Computed values

We ran CCSD(T)//ωB97X-D3(BJ) on the gas-phase DEA reaction BClBr2 + e⁻ → BBr2 + Cl⁻ (remark: not checked against measurements) and found that its thermodynamic threshold (T = 0 K) is 1.46 eV.